Relaxed structures from a DFT study of Mg on Ge's site in Ge4Se3S (P-1)

They can include metastable forms and reference structures, such as a clean host or a free molecule. Learned potentials proposed many of the starting structures, and made any amorphous part.

A periodic cell (Ge31MgS8Se24), relaxed in r2SCAN+rVV10:
64
Lattice="-11.7588 0.0165 -0.0215 3.5389 -2.9523 -10.8487 -3.7098 -11.5476 0.0072" pbc="T T T"
Ge -5.934 -13.41 -9.555
Ge -7.025 -7.541 -9.587
Ge -3.41 -10.597 -9.454
Ge -9.275 -10.527 -9.451
Ge -1.083 -7.697 -9.529
Mg -11.657 -13.569 -9.417
Ge 1.309 -4.84 -9.44
Ge -4.581 -4.749 -9.41
Se -2.475 -13.883 -9.314
Se 0.02 -10.986 -9.314
Se -8.49 -13.769 -9.184
Se -5.943 -10.894 -9.228
Se -3.578 -8.065 -9.227
Se -9.477 -7.995 -9.229
Se -1.202 -5.173 -9.22
Se -7.106 -4.982 -9.141
S -2.922 -10.989 -7.106
S -8.864 -10.879 -7.053
Se -6.534 -7.947 -7.081
S -10.014 -5.121 -7.052
S -4.1 -5.145 -7.056
Se -1.736 -2.224 -7.067
Se -0.646 -8.042 -7.036
Ge -12.283 -10.592 -6.862
Se -7.611 -2.208 -6.883
Ge 0.821 -1.861 -6.848
Ge -6.48 -10.49 -6.743
Ge -4.024 -7.567 -6.737
Ge -9.913 -7.537 -6.717
Ge -1.711 -4.758 -6.739
Ge -8.82 -13.292 -6.641
Ge -7.636 -4.725 -6.598
Ge -10.216 -9.729 -4.152
Ge -8.959 -1.165 -4.235
Ge -4.357 -9.724 -4.129
Ge -7.907 -6.931 -4.132
Ge -2.036 -6.928 -4.144
Ge -5.444 -3.967 -4.129
Ge 0.435 -3.963 -4.147
Ge -3.123 -1.149 -4.148
Se -11.278 -6.486 -3.851
Se -10.166 -12.264 -3.826
Se -4.302 -12.275 -3.843
S -7.839 -9.345 -3.78
S -1.969 -9.346 -3.788
Se -5.393 -6.503 -3.824
S -8.939 -3.582 -3.819
S -3.062 -3.56 -3.801
Se -11.855 -3.541 -1.653
Se -9.408 -0.688 -1.704
Se -4.871 -9.361 -1.641
Se -10.774 -9.338 -1.65
Se -8.348 -6.444 -1.634
Se -2.456 -6.447 -1.647
Se -5.977 -3.582 -1.642
Se -3.544 -0.691 -1.644
Ge -13.275 -9.705 -1.465
Ge -7.384 -9.71 -1.395
Ge -8.497 -3.908 -1.434
Ge -2.62 -3.914 -1.42
Ge -0.149 -1.043 -1.383
Ge -10.846 -6.807 -1.34
Ge -4.944 -6.836 -1.303
Ge -6.048 -1.056 -1.322

A periodic cell (Ge31MgS8Se24), relaxed in r2SCAN+rVV10:
64
Lattice="-11.7588 0.0165 -0.0215 3.5389 -2.9523 -10.8487 -3.7098 -11.5476 0.0072" pbc="T T T"
Ge -11.799 -13.395 -9.659
Ge -5.9 -13.425 -9.517
Ge -9.322 -10.532 -9.522
Ge -6.953 -7.614 -9.522
Ge -1.016 -7.715 -9.424
Ge -4.527 -4.796 -9.414
Ge 1.35 -4.792 -9.442
Se -0.066 -10.91 -9.344
Ge -3.451 -10.629 -9.34
Se -8.39 -13.805 -9.227
Se -2.529 -13.808 -9.242
Se -5.989 -10.898 -9.189
Se -3.529 -8.083 -9.194
Se -9.446 -7.997 -9.248
Se -1.156 -5.173 -9.2
Se -7.044 -5.091 -9.17
S -8.95 -10.878 -7.113
S -4.064 -5.17 -7.052
S -9.958 -5.105 -7.078
Se -7.666 -2.051 -7.111
S -3.074 -11.007 -6.973
Se -6.517 -7.965 -7.017
Se -1.777 -2.251 -7.021
Mg -0.666 -10.612 -6.862
Se -0.559 -8.032 -6.922
Ge -8.857 -13.276 -6.751
Ge -6.544 -10.501 -6.709
Ge -3.993 -7.585 -6.721
Ge -9.844 -7.523 -6.727
Ge -1.683 -4.782 -6.717
Ge -7.615 -4.629 -6.686
Ge 0.726 -1.844 -6.721
Ge -4.329 -9.793 -4.208
Ge -1.972 -6.973 -4.239
Ge -10.236 -9.688 -4.084
Ge -7.901 -6.895 -4.142
Ge -5.441 -3.963 -4.132
Ge 0.429 -3.954 -4.127
Ge -3.13 -1.177 -4.148
Ge -9.018 -1.102 -4.1
Se -4.318 -12.321 -3.828
Se -10.2 -12.25 -3.807
S -1.932 -9.4 -3.845
S -7.866 -9.317 -3.796
Se -11.233 -6.486 -3.849
Se -5.388 -6.5 -3.84
S -3.056 -3.581 -3.797
S -8.939 -3.497 -3.822
Se -4.861 -9.386 -1.703
Se -2.433 -6.491 -1.706
Se -10.771 -9.322 -1.627
Se -8.334 -6.419 -1.635
Se -11.842 -3.582 -1.648
Se -5.962 -3.578 -1.638
Se -9.443 -0.667 -1.639
Se -3.543 -0.685 -1.641
Ge -13.304 -9.665 -1.476
Ge -7.373 -9.699 -1.415
Ge -2.599 -3.973 -1.421
Ge -8.477 -3.894 -1.433
Ge -4.92 -6.861 -1.33
Ge -10.839 -6.781 -1.335
Ge -6.035 -1.059 -1.313
Ge -0.194 -1.07 -1.317

A periodic cell (Ge31MgS8Se24, charge +2), relaxed in r2SCAN+rVV10:
64
Lattice="-11.7588 0.0165 -0.0215 3.5389 -2.9523 -10.8487 -3.7098 -11.5476 0.0072" pbc="T T T"
Ge -11.806 -13.496 -9.677
Ge -9.333 -10.518 -9.683
Ge -7.096 -7.598 -9.674
Ge -5.764 -13.395 -9.453
Se -0.025 -11.006 -9.507
Ge -1.232 -7.765 -9.524
Ge -4.476 -4.751 -9.49
Ge 1.384 -4.843 -9.369
Ge -3.394 -10.445 -9.312
Se -9.62 -7.981 -9.27
Se -3.764 -7.94 -9.275
Se -7.02 -5.08 -9.279
Se -8.289 -13.756 -9.247
Se -2.506 -13.848 -9.004
Se -5.869 -10.9 -8.965
Se -1.106 -5.283 -9.047
S -9.04 -10.893 -7.189
Se -6.759 -7.896 -7.092
S -4.13 -5.083 -7.076
Se -7.561 -2.11 -7.14
Mg -11.7 -10.946 -6.986
S -2.491 -10.355 -6.951
Se -1.096 -8.563 -6.964
S -9.761 -5.202 -7.025
Se -1.737 -2.327 -6.938
Ge -8.778 -13.293 -6.786
Ge -7.416 -4.699 -6.756
Ge -9.441 -7.548 -6.707
Ge -4.134 -7.463 -6.737
Ge -1.77 -4.843 -6.593
Ge -6.675 -10.402 -6.533
Ge 0.687 -2.086 -6.431
Ge -4.361 -9.721 -4.154
Ge -11.21 -3.977 -4.22
Ge -10.309 -9.713 -4.081
Ge -7.952 -6.904 -4.097
Ge -2.104 -6.948 -4.135
Ge -5.477 -3.933 -4.124
Ge -8.981 -1.113 -4.083
Ge -3.125 -1.146 -4.141
Se -11.316 -6.501 -3.977
Se -4.286 -12.264 -3.905
Se -10.164 -12.272 -3.806
S -7.931 -9.322 -3.805
Se -5.452 -6.491 -3.84
S -3.078 -3.565 -3.819
S -8.884 -3.536 -3.808
S -2.001 -9.335 -3.716
Se -11.866 -3.572 -1.79
Se -4.922 -9.381 -1.679
Se -2.497 -6.429 -1.656
Se -10.78 -9.322 -1.631
Se -8.388 -6.452 -1.645
Se -5.959 -3.58 -1.624
Se -9.418 -0.681 -1.632
Se -3.515 -0.679 -1.625
Ge -2.635 -3.897 -1.46
Ge -13.301 -9.687 -1.387
Ge -7.423 -9.703 -1.411
Ge -10.902 -6.785 -1.436
Ge -8.482 -3.909 -1.412
Ge -0.17 -1.074 -1.384
Ge -4.989 -6.858 -1.315
Ge -6.011 -1.053 -1.314

A periodic cell (Ge31MgS8Se24), relaxed in r2SCAN+rVV10:
64
Lattice="-11.7588 0.0165 -0.0215 3.5389 -2.9523 -10.8487 -3.7098 -11.5476 0.0072" pbc="T T T"
Ge -11.743 -13.435 -9.506
Ge -5.907 -13.416 -9.534
Ge -3.476 -10.537 -9.502
Ge -1.102 -7.669 -9.53
Ge -6.984 -7.62 -9.548
Ge -4.552 -4.754 -9.451
Ge -9.315 -10.546 -9.449
Ge 1.352 -4.829 -9.428
Se -3.603 -8.012 -9.252
Se -8.393 -13.77 -9.161
Se -2.494 -13.828 -9.227
Se -5.985 -10.891 -9.234
Se -0.081 -10.912 -9.203
Se -9.481 -8.011 -9.238
Se -7.07 -5.104 -9.175
Se -1.172 -5.149 -9.229
S -8.878 -10.873 -7.07
S -3.031 -10.918 -7.13
S -9.993 -5.132 -7.07
S -4.077 -5.143 -7.07
Se -6.541 -7.967 -7.037
Se -0.671 -8.021 -7.008
Se -7.631 -2.184 -7.003
Se -1.706 -2.218 -7.02
Ge -2.925 -13.332 -6.776
Ge -0.65 -10.546 -6.757
Ge -8.827 -13.274 -6.653
Ge -6.488 -10.5 -6.735
Ge -9.901 -7.554 -6.727
Ge -4.021 -7.555 -6.739
Ge -1.691 -4.773 -6.736
Ge -7.614 -4.728 -6.67
Ge -2.01 -7.005 -4.165
Ge -7.935 -6.895 -4.154
Ge -5.46 -3.931 -4.156
Ge -3.025 -1.186 -4.203
Ge -4.304 -9.771 -4.113
Ge -10.243 -9.67 -4.14
Ge 0.375 -3.992 -4.131
Mg -9.091 -1.104 -4.002
Se -10.232 -12.181 -3.945
Se -5.417 -6.475 -3.863
S -9.039 -3.571 -3.894
Se -4.147 -12.295 -3.771
S -7.855 -9.304 -3.825
Se -11.288 -6.511 -3.844
S -3.062 -3.58 -3.81
S -1.932 -9.433 -3.728
Se -4.89 -9.343 -1.655
Se -2.484 -6.467 -1.67
Se -8.364 -6.414 -1.658
Se -6.023 -3.528 -1.693
Se -3.54 -0.676 -1.721
Se -10.755 -9.346 -1.623
Se -11.863 -3.59 -1.634
Ge -7.407 -9.693 -1.464
Ge -8.56 -3.868 -1.534
Ge -6.067 -0.996 -1.471
Se -9.44 -0.648 -1.497
Ge -4.981 -6.813 -1.366
Ge -2.622 -3.933 -1.427
Ge -13.264 -9.682 -1.328
Ge -10.851 -6.818 -1.332
Ge -0.155 -1.08 -1.214

A periodic cell (Ge31MgS8Se24), relaxed in r2SCAN+rVV10:
64
Lattice="-11.7588 0.0165 -0.0215 3.5389 -2.9523 -10.8487 -3.7098 -11.5476 0.0072" pbc="T T T"
Ge -6.973 -7.63 -9.561
Ge -11.749 -13.431 -9.497
Ge -5.894 -13.415 -9.544
Ge -3.505 -10.517 -9.53
Ge -1.096 -7.683 -9.52
Ge -9.327 -10.562 -9.443
Ge -4.513 -4.772 -9.445
Ge 1.376 -4.833 -9.426
Se -8.382 -13.787 -9.199
Se -2.482 -13.83 -9.185
Se -6.006 -10.893 -9.239
Se -9.472 -8.025 -9.238
Se -3.605 -7.997 -9.241
Se -1.142 -5.161 -9.21
Se -7.037 -5.105 -9.222
Se -0.094 -10.924 -9.146
S -8.876 -10.889 -7.07
S -3.077 -10.89 -7.145
S -9.957 -5.164 -7.072
S -4.058 -5.132 -7.069
Se -6.543 -7.961 -7.044
Se -0.672 -8.037 -6.99
Se -7.604 -2.22 -6.968
Se -1.697 -2.209 -7.016
Ge -8.789 -13.292 -6.672
Ge -2.944 -13.278 -6.748
Ge -6.489 -10.498 -6.731
Ge -0.718 -10.541 -6.716
Ge -9.886 -7.585 -6.725
Ge -4.024 -7.546 -6.722
Ge -7.575 -4.783 -6.703
Ge -1.67 -4.766 -6.718
Mg -8.809 -1.316 -4.401
Ge -10.184 -9.716 -4.153
Ge -11.33 -4.017 -4.17
Ge -4.361 -9.718 -4.08
Ge -7.932 -6.902 -4.13
Ge -2.063 -6.936 -4.118
Ge -5.448 -3.919 -4.126
Ge -3.093 -1.121 -4.143
Se -10.064 -12.223 -3.929
Se -5.414 -6.472 -3.851
S -8.966 -3.714 -3.903
Se -4.265 -12.259 -3.816
S -7.816 -9.309 -3.8
S -1.985 -9.331 -3.759
Se -11.312 -6.539 -3.843
S -3.064 -3.543 -3.796
Se -9.402 -0.684 -1.871
Se -10.747 -9.376 -1.657
Se -11.838 -3.579 -1.673
Se -6 -3.549 -1.661
Se -4.889 -9.319 -1.605
Se -8.36 -6.458 -1.63
Se -2.492 -6.432 -1.627
Se -3.515 -0.673 -1.643
Ge -8.543 -3.895 -1.526
Ge -13.253 -9.766 -1.414
Ge -7.401 -9.688 -1.425
Ge -2.603 -3.894 -1.427
Ge -6.05 -1.008 -1.429
Ge -10.857 -6.851 -1.337
Ge -4.99 -6.786 -1.35
Ge -0.079 -1.069 -1.33

A periodic cell (Ge31MgS8Se24), relaxed in r2SCAN+rVV10:
64
Lattice="-11.7588 0.0165 -0.0215 3.5389 -2.9523 -10.8487 -3.7098 -11.5476 0.0072" pbc="T T T"
Ge -11.738 -13.437 -9.497
Ge -5.889 -13.423 -9.529
Ge -3.473 -10.539 -9.499
Ge -1.098 -7.672 -9.529
Ge -6.969 -7.634 -9.545
Ge -9.312 -10.555 -9.447
Ge -4.529 -4.772 -9.45
Ge 1.362 -4.825 -9.431
Se -8.38 -13.787 -9.186
Se -2.485 -13.824 -9.203
Se -5.982 -10.898 -9.235
Se -0.079 -10.92 -9.175
Se -9.468 -8.022 -9.235
Se -3.6 -8.014 -9.242
Se -7.048 -5.113 -9.198
Se -1.159 -5.15 -9.219
S -8.867 -10.895 -7.072
S -3.039 -10.906 -7.126
S -9.972 -5.148 -7.074
S -4.067 -5.143 -7.069
Se -6.532 -7.974 -7.034
Se -0.663 -8.024 -7.004
Se -7.616 -2.203 -6.987
Se -1.696 -2.218 -7.009
Ge -2.924 -13.311 -6.755
Ge -8.803 -13.3 -6.676
Ge -6.481 -10.512 -6.734
Ge -0.662 -10.539 -6.733
Ge -9.888 -7.564 -6.723
Ge -4.014 -7.555 -6.726
Ge -7.59 -4.755 -6.694
Ge -1.681 -4.776 -6.724
Ge -3.06 -1.161 -4.18
Ge -10.213 -9.703 -4.146
Ge -4.336 -9.746 -4.099
Ge -2.04 -6.964 -4.133
Ge -7.929 -6.909 -4.145
Ge 0.398 -4.011 -4.131
Ge -5.451 -3.937 -4.142
Mg -8.967 -1.212 -4.121
Se -10.155 -12.213 -3.931
Se -5.412 -6.486 -3.854
S -9.006 -3.649 -3.889
Se -4.203 -12.282 -3.796
S -7.834 -9.317 -3.807
Se -11.301 -6.523 -3.84
S -3.06 -3.567 -3.806
S -1.963 -9.378 -3.744
Se -6.011 -3.55 -1.676
Se -3.524 -0.685 -1.683
Se -10.758 -9.363 -1.642
Se -4.891 -9.341 -1.629
Se -8.357 -6.451 -1.645
Se -2.485 -6.451 -1.64
Se -11.861 -3.585 -1.647
Se -9.438 -0.653 -1.629
Ge -8.548 -3.905 -1.519
Ge -13.27 -9.701 -1.371
Ge -7.405 -9.7 -1.44
Ge -4.983 -6.807 -1.353
Ge -2.621 -3.913 -1.427
Ge -6.051 -1.014 -1.443
Ge -10.851 -6.841 -1.335
Ge -0.142 -1.074 -1.271

A periodic cell (Ge71MgS18Se54), relaxed in r2SCAN+rVV10:
144
Lattice="7.2487 8.5952 -10.8559 7.1351 8.7137 10.8612 10.3895 -8.62 10.8881" pbc="T T T"
S 5.513 6.353 -7.042
Se 7.887 9.265 -6.936
Ge 7.896 6.692 -6.674
Ge 7.538 4.62 -4.086
Ge 13.43 4.63 -4.093
Ge 10.026 7.606 -4.12
Se 9.121 10.878 -3.919
Se 10.067 5.051 -3.839
S 12.407 7.987 -3.796
Se 9.466 7.975 -1.663
Se 4.71 2.156 -1.625
Se 10.581 2.182 -1.623
Se 7.115 5.066 -1.598
Se 12.981 5.093 -1.607
Se 11.931 10.859 -1.623
Ge 6.927 7.635 -1.52
Ge 2.19 1.834 -1.405
Ge 8.055 1.843 -1.405
Ge 13.924 1.848 -1.393
Ge 12.844 7.639 -1.433
Ge 9.387 10.522 -1.426
Ge 11.786 13.394 -1.421
Ge 4.618 4.695 -1.33
Ge 10.472 4.719 -1.345
Ge 10.841 6.829 1.347
Ge 11.968 1.05 1.392
Ge 6.061 1.051 1.36
Ge 8.48 3.919 1.426
Ge 14.306 3.955 1.368
Ge 16.726 6.784 1.39
Ge 13.286 9.685 1.435
Ge 15.649 12.59 1.356
Ge 17.817 1.033 1.451
Se 8.335 6.459 1.623
Se 14.205 6.483 1.628
Se 10.756 9.363 1.638
Se 13.144 12.227 1.634
Se 3.564 0.67 1.664
Se 9.476 0.663 1.671
Se 15.321 0.668 1.744
Se 5.958 3.583 1.662
Se 11.805 3.586 1.658
Se 16.653 9.313 1.687
Se 15.566 15.123 1.685
Se 17.713 3.558 1.77
S 4.157 -2.24 3.81
S 10.047 -2.24 3.831
S 3.072 3.56 3.803
S 8.914 3.558 3.802
S 14.714 3.619 3.755
Se 5.378 6.502 3.845
S 7.842 9.332 3.779
S 13.72 9.332 3.812
Se 10.168 12.253 3.837
Se 6.483 0.704 3.86
Se 12.399 0.714 3.924
Se 17.131 6.438 3.92
Se 11.249 6.495 3.857
Se 16.065 12.241 3.856
Ge 6.539 -1.853 4.149
Ge 5.448 3.952 4.146
Ge 7.902 6.911 4.113
Ge 13.77 6.907 4.132
Ge 10.22 9.704 4.122
Ge 12.696 12.639 4.128
Ge 12.432 -1.877 4.179
Ge 3.172 1.139 4.172
Ge 8.994 1.138 4.157
Ge 14.848 1.236 4.174
Ge 17.063 3.933 4.196
Ge 11.288 3.95 4.154
Ge 16.1 9.7 4.169
Mg 17.073 1.573 6.411
Ge 14.543 -1.09 6.742
Ge 8.678 -1.013 6.738
Ge 5.114 1.829 6.742
Ge 10.99 1.795 6.73
Ge 7.59 4.771 6.743
Ge 12.38 10.526 6.747
Ge 12.051 -4.003 6.794
Ge 13.427 4.795 6.774
Ge 19.389 4.766 6.751
Ge 9.905 7.576 6.756
Ge 15.758 7.612 6.785
Ge 21.669 7.588 6.804
Ge 18.255 10.538 6.759
Se 8.705 -3.566 7.034
S 16.902 -0.823 7.002
Se 7.644 2.225 7.024
Se 13.489 2.235 7.044
Se 12.431 7.975 7.035
Se 18.298 7.994 7.044
Se 14.567 -3.627 7.053
S 11.053 -0.639 7.076
S 9.972 5.152 7.073
S 15.807 5.191 7.077
S 21.758 5.173 7.102
S 14.756 10.9 7.086
S 20.639 10.92 7.1
Se 16.429 2.237 8.956
Se 8.127 -0.651 9.219
Se 14.024 -0.683 9.222
Se 10.551 2.237 9.223
Se 7.064 5.127 9.233
Se 18.82 5.099 9.23
Se 9.207 -6.424 9.287
Se 11.61 -3.533 9.281
Se 12.923 5.115 9.253
Se 9.471 8.012 9.255
Se 15.342 8.018 9.278
Se 21.219 8.025 9.292
Ge 11.495 -0.98 9.441
Ge 16.289 4.708 9.424
Ge 10.399 4.769 9.443
Ge 9.105 -3.882 9.537
Ge 8.047 1.883 9.514
Ge 14.007 1.862 9.522
Ge 12.837 7.647 9.545
Ge 18.708 7.63 9.538
Ge 6.968 7.654 9.529
Ge 15.359 -1.797 12.226
Ge 14.297 3.974 12.223
Ge 20.155 3.98 12.217
Ge 12.995 -4.708 12.337
Ge 11.932 1.048 12.315
Ge 17.799 1.069 12.288
Ge 10.846 6.848 12.313
Ge 16.743 6.835 12.323
Ge 22.61 6.829 12.353
Se 12.85 -2.172 12.526
Se 15.271 0.743 12.504
Se 11.786 3.592 12.496
Se 17.649 3.609 12.488
Se 14.213 6.515 12.529
Se 20.081 6.517 12.549
S 12.372 0.698 14.685
Se 14.695 3.639 14.728
Ge 12.44 -1.732 15.024
Ge 14.759 1.086 15
Ge 11.351 4.043 14.984
Ge 17.227 4.04 14.992
Ge 16.879 1.931 17.659
Se 16.942 -0.615 17.917
S 19.258 2.295 17.978

A periodic cell (Ge31MgS8Se24), relaxed in r2SCAN+rVV10:
64
Lattice="-11.7588 0.0165 -0.0215 3.5389 -2.9523 -10.8487 -3.7098 -11.5476 0.0072" pbc="T T T"
Ge -11.732 -13.454 -9.463
Ge -5.896 -13.423 -9.525
Ge -3.47 -10.544 -9.495
Ge -1.085 -7.695 -9.508
Ge -6.965 -7.635 -9.538
Ge -9.306 -10.57 -9.427
Ge -4.527 -4.773 -9.443
Ge 1.379 -4.845 -9.411
Se -8.386 -13.791 -9.173
Se -2.476 -13.843 -9.181
Se -5.978 -10.902 -9.215
Se -9.461 -8.034 -9.221
Se -3.589 -8.022 -9.224
Se -1.141 -5.172 -9.202
Se -7.043 -5.112 -9.188
Se -0.072 -10.938 -9.144
S -3.039 -10.923 -7.117
S -9.961 -5.169 -7.051
S -4.055 -5.149 -7.063
S -8.861 -10.896 -7.049
Se -6.525 -7.976 -7.024
Se -0.656 -8.048 -6.98
Se -1.693 -2.228 -7.003
Se -7.609 -2.216 -6.938
Ge -2.928 -13.324 -6.736
Ge -0.67 -10.558 -6.706
Ge -6.474 -10.511 -6.708
Ge -9.879 -7.589 -6.707
Ge -4.008 -7.558 -6.71
Ge -7.585 -4.78 -6.667
Ge -1.672 -4.783 -6.71
Ge -8.789 -13.298 -6.646
Mg -8.846 -1.29 -4.246
Ge -4.321 -9.76 -4.079
Ge -10.174 -9.723 -4.131
Ge -2.024 -6.978 -4.114
Ge -7.909 -6.921 -4.117
Ge -11.325 -4.028 -4.147
Ge -5.434 -3.939 -4.112
Ge -3.05 -1.159 -4.139
Se -10.077 -12.232 -3.906
S -8.964 -3.707 -3.875
Se -4.211 -12.294 -3.785
S -7.801 -9.329 -3.787
Se -11.282 -6.552 -3.821
Se -5.392 -6.49 -3.838
S -3.048 -3.573 -3.78
S -1.948 -9.381 -3.732
Se -9.39 -0.694 -1.733
Se -10.729 -9.392 -1.626
Se -4.865 -9.349 -1.608
Se -8.336 -6.47 -1.617
Se -2.469 -6.463 -1.622
Se -11.827 -3.605 -1.64
Se -5.984 -3.566 -1.645
Se -3.492 -0.694 -1.64
Ge -8.524 -3.918 -1.496
Ge -13.238 -9.757 -1.37
Ge -7.377 -9.709 -1.412
Ge -2.59 -3.927 -1.406
Ge -6.022 -1.027 -1.408
Ge -10.829 -6.869 -1.313
Ge -4.966 -6.817 -1.339
Ge -0.08 -1.095 -1.276

A periodic cell (Ge71MgS18Se54), relaxed in r2SCAN+rVV10:
144
Lattice="7.2487 8.5952 -10.8559 7.1351 8.7137 10.8612 10.3895 -8.62 10.8881" pbc="T T T"
S 5.508 6.361 -7.047
Se 7.876 9.279 -6.938
Ge 7.892 6.708 -6.673
Ge 7.542 4.618 -4.088
Ge 10.041 7.596 -4.127
Se 9.121 10.877 -3.917
Se 10.076 5.04 -3.841
S 12.424 7.976 -3.793
Se 9.475 7.963 -1.67
Se 4.718 2.144 -1.626
Se 10.588 2.166 -1.629
Se 7.125 5.053 -1.6
Se 12.989 5.079 -1.611
Se 11.94 10.844 -1.629
Ge 6.936 7.617 -1.516
Ge 2.196 1.827 -1.409
Ge 8.061 1.827 -1.41
Ge 13.933 1.838 -1.402
Ge 12.853 7.626 -1.43
Ge 9.399 10.508 -1.43
Ge 11.797 13.38 -1.422
Ge 4.62 4.681 -1.341
Ge 10.476 4.703 -1.347
Ge 6.065 1.05 1.364
Ge 11.971 1.044 1.395
Ge 17.83 1.03 1.447
Ge 8.488 3.912 1.431
Ge 14.322 3.947 1.379
Ge 10.856 6.824 1.357
Ge 16.736 6.792 1.388
Ge 13.299 9.684 1.444
Ge 15.66 12.594 1.361
Se 8.349 6.452 1.623
Se 14.217 6.479 1.632
Se 10.77 9.359 1.644
Se 13.148 12.228 1.63
Se 3.561 0.676 1.662
Se 9.475 0.663 1.666
Se 15.33 0.669 1.738
Se 5.963 3.586 1.659
Se 11.817 3.581 1.655
Se 16.663 9.321 1.686
Se 15.57 15.13 1.689
Se 17.719 3.557 1.762
S 4.158 -2.238 3.811
S 10.043 -2.243 3.826
S 3.066 3.56 3.803
S 8.928 3.559 3.804
S 14.723 3.61 3.76
Se 5.387 6.498 3.845
S 7.847 9.326 3.776
S 13.723 9.324 3.814
Se 10.174 12.249 3.837
Se 6.494 0.707 3.863
Se 12.397 0.705 3.918
Se 17.138 6.443 3.908
Se 11.258 6.49 3.861
Se 16.068 12.235 3.859
Ge 6.538 -1.85 4.149
Ge 9.006 1.135 4.149
Ge 5.447 3.949 4.141
Ge 11.306 3.942 4.147
Ge 7.913 6.903 4.107
Ge 13.782 6.895 4.132
Ge 10.224 9.697 4.123
Ge 12.697 12.642 4.121
Ge 12.427 -1.883 4.172
Ge 3.163 1.137 4.17
Ge 14.859 1.216 4.165
Ge 17.078 3.932 4.189
Ge 16.105 9.694 4.166
Mg 17.052 1.591 6.489
Ge 14.544 -1.091 6.744
Ge 8.689 -1.013 6.741
Ge 5.125 1.821 6.74
Ge 11.011 1.786 6.726
Ge 7.603 4.768 6.743
Ge 12.39 10.512 6.746
Ge 6.196 -3.975 6.764
Ge 12.059 -4.008 6.793
Ge 13.454 4.768 6.767
Ge 19.393 4.766 6.751
Ge 9.921 7.566 6.765
Ge 15.776 7.59 6.776
Ge 18.266 10.526 6.753
Se 8.721 -3.571 7.027
Se 14.571 -3.628 7.049
S 16.903 -0.815 7.008
Se 7.653 2.219 7.019
Se 13.523 2.21 7.038
Se 12.445 7.962 7.03
Se 18.312 7.98 7.04
S 11.068 -0.644 7.084
S 9.985 5.141 7.077
S 15.833 5.167 7.077
S 21.766 5.161 7.103
S 14.766 10.895 7.085
S 20.649 10.907 7.093
Se 16.431 2.235 9.006
Se 8.139 -0.665 9.221
Se 14.031 -0.695 9.227
Se 10.572 2.228 9.221
Se 7.072 5.115 9.229
Se 12.939 5.094 9.247
Se 18.826 5.096 9.229
Se 9.216 -6.437 9.271
Se 11.623 -3.542 9.274
Se 9.482 8.004 9.258
Se 15.357 8.002 9.269
Se 21.227 8.012 9.281
Ge 16.297 4.715 9.431
Ge 10.413 4.761 9.446
Ge 9.113 -3.898 9.526
Ge 11.505 -0.992 9.45
Ge 8.063 1.875 9.506
Ge 14 1.853 9.524
Ge 6.974 7.646 9.518
Ge 12.849 7.632 9.533
Ge 18.714 7.626 9.533
Ge 15.366 -1.795 12.23
Ge 14.299 3.979 12.223
Ge 20.161 3.979 12.222
Ge 13.001 -4.709 12.335
Ge 11.941 1.057 12.314
Ge 17.804 1.067 12.289
Ge 16.74 6.836 12.319
Ge 22.609 6.831 12.348
Ge 10.848 6.852 12.312
Se 12.854 -2.169 12.518
Se 15.276 0.746 12.509
Se 11.788 3.601 12.497
Se 17.651 3.608 12.489
Se 14.21 6.519 12.529
Se 20.081 6.519 12.544
S 12.376 0.698 14.682
Se 14.698 3.638 14.725
Ge 12.443 -1.732 15.012
Ge 14.76 1.085 15.004
Ge 11.348 4.045 14.984
Ge 17.225 4.038 14.991
Ge 16.891 1.923 17.649
Ge 14.433 -1.019 17.653
Se 16.956 -0.625 17.91
S 19.27 2.285 17.975

A periodic cell (Ge31MgS8Se24), relaxed in HSE06:
64
Lattice="-11.7588 0.0165 -0.0215 3.5389 -2.9523 -10.8487 -3.7098 -11.5476 0.0072" pbc="T T T"
Ge -11.741 -13.423 -9.5
Ge -5.902 -13.409 -9.527
Ge -3.482 -10.532 -9.503
Ge -1.107 -7.66 -9.528
Ge -6.987 -7.612 -9.542
Ge -9.32 -10.537 -9.445
Ge -4.552 -4.75 -9.447
Ge 1.347 -4.819 -9.425
Se -8.386 -13.767 -9.169
Se -2.485 -13.821 -9.221
Se -5.989 -10.886 -9.231
Se -0.086 -10.905 -9.196
Se -9.48 -8.005 -9.232
Se -3.604 -8.008 -9.247
Se -7.071 -5.092 -9.189
Se -1.173 -5.14 -9.225
S -8.878 -10.874 -7.078
S -3.037 -10.911 -7.14
S -9.992 -5.138 -7.079
S -4.073 -5.14 -7.078
Se -6.551 -7.963 -7.039
Se -0.683 -8.013 -7.011
Se -7.636 -2.187 -7.005
Se -1.721 -2.217 -7.014
Ge -2.943 -13.315 -6.781
Ge -0.665 -10.532 -6.76
Ge -8.835 -13.269 -6.673
Ge -6.495 -10.494 -6.741
Ge -9.912 -7.55 -6.729
Ge -4.031 -7.546 -6.744
Ge -1.692 -4.773 -6.74
Ge -7.619 -4.73 -6.696
Ge -5.452 -3.941 -4.15
Ge -3.024 -1.193 -4.195
Ge -4.3 -9.768 -4.1
Ge -10.24 -9.683 -4.129
Ge -2.007 -6.997 -4.149
Ge -7.927 -6.904 -4.146
Ge 0.389 -3.99 -4.12
Mg -9.068 -1.134 -4.012
Se -10.204 -12.19 -3.949
Se -5.41 -6.482 -3.861
S -9.029 -3.596 -3.89
Se -4.152 -12.293 -3.769
S -7.859 -9.303 -3.809
Se -11.282 -6.509 -3.843
S -3.06 -3.579 -3.803
S -1.936 -9.415 -3.718
Se -2.486 -6.468 -1.665
Se -8.362 -6.428 -1.658
Se -6.023 -3.54 -1.697
Se -3.535 -0.688 -1.716
Se -10.754 -9.352 -1.624
Se -4.883 -9.357 -1.645
Se -11.862 -3.588 -1.637
Ge -7.399 -9.706 -1.463
Ge -8.559 -3.884 -1.535
Ge -6.061 -1.006 -1.476
Se -9.447 -0.643 -1.502
Ge -4.978 -6.827 -1.371
Ge -2.62 -3.934 -1.429
Ge -13.266 -9.68 -1.335
Ge -10.848 -6.826 -1.337
Ge -0.159 -1.079 -1.232
